DFT results

| formula | case | method | result |
|---|---|---|---|
| bare wurtzite ZnO(10-10) | reaction MoO2Cl* → MoO2* + Cl* (further dissociation; following MoO2Cl2 → MoO2Cl* + Cl*; the grafted Mo is bonded to two O of the surface), 1.34 nm² cell | r²SCAN+rVV10 | r(Cl-Zn), bond formed, in the product geometry 2.37 Å |
| (110) ZnF2 surface | ligand transfer F* + TiCl4 → Cl* + TiFCl3, which hands Cl to a top Zn atom (originally bonded to 5 F), 1.65 nm² slab cell | r²SCAN+rVV10 | r(Cl–Zn) for the newly formed bond, product 2.29 Å |